Computed values

formula; symmetry; functional; net magnetic moment [μB per atom]
hexagonal Mn3Sn; No. 194; DFT-PBE; 1.30